Computed values

ZrC (space group Fm-3m), Zn migration by the vacancy mechanism, on Zr's site, paired with a vacancy of Zr, rich limits set by the pure elements or spontaneous vacancies, ignoring other compounds by RPBE on r2SCAN geometries (remark: the same calculation in r2SCAN missed its lab check; a lower path may be missing; diffusion in real samples may be far faster) => activation energy of diffusion with equilibrium vacancies, Zr-rich 7.64 eV, activation energy of diffusion with equilibrium vacancies, C-rich 6.76 eV